Crystal; Space group; Method; Result
VTl6Br8; #225; HSE06; "theoretical min. direct gap 2.34 eV; theoretical fundamental gap including spin–orbit effects 2.13 eV"
MoTa4; #87; r2SCAN; DOS at EF with SOC 1.04 per eV per atom
Sr3ZrSi2O9; P21/c; HSE06; theoretical E_gap 6.22 eV
PtGeSb; P21/c; r2SCAN; atomic volume 20.6 Å3/atom
In5S5Br; #31; r2SCAN; "E_above_hull 6 meV per atom; cohesive energy 3.30 eV per atom; mass density 4.94 g/cc"
RhCuSr2O5; #36; HSE06; "magnitude of the largest Cu magnetic moment within atomic spheres 0.64 μ_B; magnitude of the largest Rh magnetic moment within atomic spheres 0.54 μ_B; magnitude of the largest O magnetic moment within atomic spheres 0.14 μ_B"
KAgCrCl6; C2; r²SCAN+U+rVV10 shifted to the HSE06 gap; "n∞ 1.97; ε_inf 3.90; refractive index at a wavelength of 589 nm 2.31; long-wavelength birefringence 0.347; double refraction for 589 nm light 0.988; energy at which direct absorption first reaches 1 per micrometre 1.56 eV"
Hg2Ca; #191; r2SCAN; "partial DOS of Ca 3d states at EF per eV and Ca atom 0.54; partial DOS of Hg 5d states at EF per eV and Hg atom 0.008"